HfWO4 (Cmmm), (010) surface, 14.0 Å film by DFT (r2SCAN) => DOS within ~0.2 eV of E_F 0.637 states/eV per atom
rhombohedral MgGeSi2O6 (R3), 2D slab, 2 layers by MS2 => theoretical lowest direct band-gap energy E_dir 2.425 eV
hexagonal Y4AsPSe3 (P-6m2) by PET-MAD-S 1.6 (machine-learned potential) => formation energy per atom -1.66 eV per atom
tetragonal HfTaO4 (P4/mmm) by DFT (PBE) (remark: doubtful) => DOS within ~0.4 eV of E_F 0.555 states/eV per atom
orthorhombic ordered Ge0.75Si0.25 (Imm2), neutral Si-on-Ge antisite (next to 2 Ge and 2 Si), 32-atom cell, Ge-rich by DFT (PBE) (remark: doubtful: it includes the strain energy of another functional's geometry) => defect formation energy -0.24 eV
CuNiAl (I4mm), (100) surface, 7.4 Å film by DFT (PBE) => mean nearest-neighbour distance 2.456 Å, distance between the top and bottom atomic planes of the slab 6.078 Å, shortest interatomic contact 2.430 Å
trigonal Ge7C (P3m1), neutral C vacancy, 32-atom cell by DFT (PBEsol) => average nearest-neighbor outward relaxation at the defect site -0.174 Å, maximum host-atom displacement 1.351 Å
BiSbS3 (Cm), sheet, 3 layers by r²SCAN+rVV10 => energy of cleavage 0.24 J m-2
tetragonal ordered SrHf0.5Ti0.5O3(100) surface (I4/m), 11.3 Å film by DFT (PBE) => mean nearest-neighbour distance 2.058 Å, distance between the top and bottom atomic planes of the slab 10.51 Å, shortest interatomic contact 1.771 Å
tetragonal LiI3O8 (P-4) by DFT (r2SCAN) (remark: doubtful) => harmonic mean of the directional hole effective masses 2.017 m_e
Cr3Si-type Mo3Al, neutral C in an interstitial position, 32-atom cell by DFT (PBEsol) => DOS within ~0.4 eV of E_F 0.462 states/eV per atom
Au2Ag, (0001) film, about 14 Å thick ({111} on the underlying cubic axes), with Li for the outermost Au by DFT (LDA) => DOS within ~0.2 eV of E_F 0.358 states/eV per atom
orthorhombic Ga2AlSb3(100) surface (Imm2), 6.5 Å film by optB88-vdW => conduction band minimum below the vacuum level 4.56 eV
triclinic Ti3GeAs4O2 (P1) by MACE-MPA-0 (machine-learned potential) (remark: doubtful: the cell and its end members may not have kept one structure) => Ge2As2O–Ti2As2O mixing energy (Cmc21 endmembers as reference) 37.25 meV per atom
cubic ordered NaBr0.25Cl0.75 (Pm-3m) by DFT (PBE) => θ_D from elastic constants 270.7 K
rhombohedral AuCu4(10-11) surface (R-3m), 4.6 Å film by DFT (LDA) => E_vac − E_F 5.04 eV
Bi4S3Te3 (Cm) by PET-MAD-S 1.6+D3(BJ) (machine-learned potential) => Voigt–Reuss–Hill shear modulus 18.22 GPa, Hill-averaged Young's modulus 46.42 GPa, polycrystalline Poisson's ratio ν (Hill average) 0.274
HfZrNbS6 (P3m1), neutral Zr-on-Nb antisite, 36-atom cell by DFT (PBEsol) => DOS within ~0.4 eV of E_F 0.235 states/eV per atom
hexagonal ZrN(10-10) surface (P63/mmc), 8.2 Å film by DFT (r2SCAN) (remark: doubtful) => DOS within ~0.2 eV of E_F 0.318 states/eV per atom
cubic Ni2AuSn(110) surface (Fm-3m), 6.5 Å film by DFT (PBE) (remark: doubtful: it includes the strain energy of another functional's geometry) => E_surf 0.91 J m-2
As4Te3Se3, sheet by RPBE+D3 => theoretical electronic band gap 1.01 eV
trigonal ordered Hg0.5Zn0.5S(11-20) surface (P3m1), 3.9 Å film by PET-MAD-S 1.6 (machine-learned potential) => E_surf 0.26 J m-2
monoclinic ordered Hf0.5Zr0.5NbO4 (Pm), neutral O vacancy (next to 2 Hf, 1 Nb and 1 Zr), 24-atom cell, from the pure elements by DFT (LDA) (remark: doubtful: it includes the strain energy of another functional's geometry) => defect formation energy 6.43 eV
Mg2TiGeO6 (R3) by DFT (r2SCAN) (remark: doubtful: it includes the strain energy of another functional's geometry) => formation energy per atom -2.75 eV per atom
rock-salt KCl (Fm-3m), Te substituting for Cl, 1 in 16 by DFT (PBE) (remark: doubtful: it includes the strain energy of another functional's geometry) => substitution energy 3.79 eV
antifluorite Mg2Sn (Fm-3m), (111) surface, 7.8 Å film by PET-OMat-S (machine-learned potential) => E_surf 0.43 J m-2
half-Heusler LiZnAs (F-43m) by DFT (LDA) => linear birefringence (e-ray index minus o-ray index) 0.000
trigonal InAl2P3 (P3m1) by DFT (LDA) => DOS within ~0.2 eV of E_F 0.371 states/eV per atom
orthorhombic Pd3PtSiGe3 (Imm2) by DFT (PBE) => formation energy per atom -0.42 eV per atom
TiSnS4 (Imma) by DFT (LDA) => formation energy per atom -1.00 eV per atom
Ti4InAlC2 (P-6m2), neutral Al-on-Ti antisite (site 1 of 2), 32-atom cell, from the pure elements by PET-OMat-S (machine-learned potential) => defect formation energy 1.94 eV
CdMgSSe (R3m), neutral S vacancy, 28-atom cell by PBE0@PBE => theoretical largest energy gap near the Fermi level 2.880 eV, theoretical gap between the highest occupied and lowest unoccupied levels 2.880 eV